First-principles data

crystal; space group; system; functional; result
rhombohedral Al7 As3 P2 Sb2; R3m, No. 160; biaxially strained by +1.5% in the (10-10) plane; DFT-r2SCAN; calculated direct gap Eg,dir 0.819 eV
Ti2HgBr4; C2/m; -; rVV10; calculated band gap 0.18 eV